Simulation summary

Cu2AlGaO4 (P-3m1) was studied in DFT (PBE), where its electron band mass equals 0.52 mₑ.

Within vdW-DF2, trigonal ordered In0.5Sc0.5N (P3m1, no. 156) (on the lattice of YScN2) is found to have an electron band mass of 0.47 mₑ.

Experimentally, BaTiO3 (phase not stated) has an electron mass of 10 m_e (smallest effective mass, slightly oxygen-deficient). Within DFT (PBEsol), cubic BaTiO3 is found to have an electron band mass of 0.56 mₑ.

Within DFT (r2SCAN), rhombohedral Al2 O3 (R-3, no. 148) is found to have an electron band mass of 0.40 mₑ.

Within DFT (r2SCAN), hexagonal C2 Hf1 Si1 (P6_3mc, no. 186) is found to have an electron band mass of 0.53 mₑ.

Within DFT (PBE), HfZr2TiO8 (P2) (at 1.5 GPa) is found to have an electron band mass of 0.82 mₑ.

hexagonal Ba2 Li1 Na1 Sb2 (P-62m, no. 189) was studied in DFT (PBE), where its electron band mass equals 0.26 mₑ.

Within r²SCAN+D3(BJ), orthorhombic ordered Sn0.25Ge0.75O2 (Cmmm, no. 65) (-4.5% uniaxial strain along [001], other dimensions held) is found to have an electron band mass of 0.29 mₑ.